methylated amorphous SiO2 (a model of SiOCH), with 2.8 Si-CH3 and 1.4 OH per nm², reaction O-H* + SiMe2(nBu)(NMe2) → O-SiMe2(nBu)* + HNMe2 (SiMe2(nBu)(NMe2) = butyl(dimethylamino)dimethylsilane), 1.45 nm² cell | ωB97M-V//r²SCAN+rVV10 with a CCSD(T) cluster correction (remark: not checked against measurements; one patch of a glass that a learned potential made; the slab may have a lower form) | reaction energy to the adsorbed products, relative to the separated reactants: -1.65 eV | net reaction energy with reactants and products at infinite separation: -1.37 eV | desorption energy E_des of the gas-phase product: 0.28 eV